DFT results

low-density a-InGaZnO4 (5.24 g/cm³) with interstitial H, S3 (168-atom structural model) by HSE06 (relaxed in HSE06) + transition-state theory with r2SCAN prefactors (remark: a learned potential made the glass; the activation energy is too high, to judge by measurements) -> log10 of the defect's diffusivity in cm²/s (at 100 °C, Fermi level at the conduction band minimum, with trapping at charge -1) -18.5, log10 of the defect's diffusivity in cm²/s (at 200 °C, Fermi level at the conduction band minimum, with trapping at charge -1) -15.2, log10 of the defect's diffusivity in cm²/s (at 300 °C, Fermi level at the conduction band minimum, with trapping at charge -1) -13.0, log10 of the defect's diffusivity in cm²/s (at 400 °C, Fermi level at the conduction band minimum, with trapping at charge -1) -11.4